First-principles data

r²SCAN+SOC predicts that the (110) facet of cubic MgScZnIn [F4̄3m, No. 216] (t_film = 12.0 Å) (remark: doubtful: it includes the strain energy of another functional's geometry) has a surface energy σ of 0.92 J/m². WC predicts that the (100) facet of monoclinic Sc₂In₃GaN₆ [C2/m, No. 12] (t_film = 9.6 Å) (remark: doubtful: it includes the strain energy of another functional's geometry) has a surface energy σ of 1.93 J/m². DFT-r2SCAN gives the (010) facet of monoclinic IrTe₅ [C2/m, No. 12] (t_film = 4.1 Å) a surface energy σ of 0.33 J/m². r²SCAN+SOC predicts that the (112̄0) facet of hexagonal V₄AuSiC₂ [P6̄m2, No. 187] (t_film = 5.8 Å) (remark: doubtful: it includes the strain energy of another functional's geometry) has a surface energy σ of 2.67 J/m². DFT-PBEsol predicts that the (112̄0) facet of rhombohedral ordered Ca₂NCl₀.₅I₀.₅ [R3̄m, No. 166] (t_film = 5.5 Å) has a surface energy σ of 0.88 J/m². HSEsol gives the (010) facet of monoclinic Ba₂CN₂Br₂ [C2/m, No. 12] (t_film = 4.6 Å) (remark: doubtful: it includes the strain energy of another functional's geometry) a surface energy σ of 0.31 J/m². N12 predicts that the (100) surface of La2Rh2In3 [C2/m] (4.7 Å film) (remark: doubtful: it includes the strain energy of another functional's geometry) has a surface energy σ of 0.92 J/m². TM predicts that the (001) facet of orthorhombic RbInPo [Cmcm, No. 63] (t_film = 13.8 Å) (remark: doubtful: it includes the strain energy of another functional's geometry) has a surface energy σ of 0.35 J/m².